{"compound": "amorphous In-Ga-O with In:Ga = 1:1", "system": "In atom (bonded to 5 O; to 4 O without the defect; 3.41 Å from the defect) at an O vacancy (charge +2; the missing O was bonded to 1 In and 2 Ga; nearest metals In at 2.2 Å, Ga at 2.4 Å, Ga at 2.8 Å, In at 2.9 Å and In at 3.4 Å)", "method": "r²SCAN", "remark": "such values missed their lab check, which had only other elements; a learned potential made the glass; includes a lasting rearrangement of the glass", "QCC C_Q for In-115 [MHz]": 285, "asymmetry parameter η of the electric field gradient tensor": 0.62}